formula  system  method  VBM depth below vacuum [eV]
wolframite-type MnMoO$_{4}$  (010) surface, terminated by 2 O over Mn, from the bulk band edges  HSE06  6.50